Calculated properties

Mo2 O7 Si1 (space group No. 3)
functional: r²SCAN+rVV10
calculated band gap: 0.0 eV

Bi2IrO5 (space group P1)
functional: r²SCAN+rVV10
calculated band gap: 0.0 eV

In1 O5 Rh1 Ti1 (space group No. 1)
functional: r2SCAN meta-GGA
calculated band gap: 1.8 eV

Co1 N1 Sr1 (space group No. 139)
functional: HSE06 hybrid DFT
calculated band gap: 0.7 eV

Be2 S1 Se3 Zn2 (space group No. 5)
functional: HSE06 hybrid DFT
calculated band gap: 3.6 eV

Na4CdOF4 (space group P4/mmm)
functional: GW (G0W0@HSE06)
calculated band gap: 3.0 eV

Ge1 Mn3 Nb4 (space group No. 139)
functional: r2SCAN meta-GGA
calculated band gap: 0.0 eV

Al1 Fe16 Si11 Ti4 (space group No. 139)
functional: r2SCAN meta-GGA
calculated band gap: 0.0 eV

Zr4C3 (space group I4132)
functional: r2SCAN meta-GGA
calculated band gap: 0.0 eV

Al1 As2 K1 Si1 (space group No. 186)
functional: HSE06 hybrid DFT
calculated band gap: 1.1 eV

Be2 Co3 V1 (space group No. 164)
functional: r2SCAN meta-GGA
calculated band gap: 0.0 eV

F18 Ge2 N1 Na1 O1 Ti2 (space group No. 2)
functional: r2SCAN meta-GGA
calculated band gap: 3.6 eV

Mo1 O4 P1 (space group No. 63)
functional: r²SCAN+U
calculated band gap: 3.8 eV

Bi4TeS5 (space group P21/m)
functional: r²SCAN+rVV10
calculated band gap: 1.2 eV

Bi1 La1 O5 Ru1 (space group No. 14)
functional: r²SCAN+rVV10
calculated band gap: 0.0 eV

O7 Tc2 Y2 (space group No. 227)
functional: HSE06 hybrid DFT
calculated band gap: 2.9 eV

Cu4GeO4 (space group Pcca)
functional: r2SCAN meta-GGA
calculated band gap: 0.5 eV

Mg3ScN3 (space group Pnma)
functional: r2SCAN meta-GGA
calculated band gap: 3.0 eV

La3 O4 (space group No. 12)
functional: r2SCAN meta-GGA
calculated band gap: 0.1 eV

Fe2 Ge3 Sc3 (space group No. 63)
functional: r2SCAN meta-GGA
calculated band gap: 0.0 eV

Ca2 O8 Tc3 (space group No. 12)
functional: HSE06 hybrid DFT
calculated band gap: 3.1 eV

BaMo2O7 (space group Cmc21)
functional: r2SCAN meta-GGA
calculated band gap: 3.2 eV

CaSmNiFeO6 (space group R3)
functional: r²SCAN+U
remark: 4f levels left out
calculated band gap: 0.0 eV

defect chalcopyrite zinc selenogallate
functional: HSE06 hybrid DFT
calculated band gap: 2.6 eV
expt.: band gap 2.2 eV (defect chalcopyrite, 298 K, approximate)

Ni1 S5 Si2 (space group No. 62)
functional: r²SCAN+rVV10
calculated band gap: 0.9 eV

C69 N4 (space group No. 146)
functional: HSE06 hybrid DFT
calculated band gap: 0.6 eV

BaFe2S4 (space group Fddd)
functional: HSE06 hybrid DFT
calculated band gap: 2.4 eV

B2 Co1 Mn4 Si1 (space group No. 12)
functional: r2SCAN meta-GGA
calculated band gap: 0.0 eV

La1 Mo2 O6 (space group No. 4)
functional: r²SCAN+U
calculated band gap: 1.5 eV

rubidium auride (RbAu) (space group No. 194)
functional: HSE06 hybrid DFT
calculated band gap: 2.4 eV

Au2 Cd1 Ge1 Te4 (space group No. 82)
functional: r²SCAN+rVV10
calculated band gap: 0.0 eV

N4 Sr2 Ti1 Zn2 (space group No. 11)
functional: r2SCAN meta-GGA
calculated band gap: 1.8 eV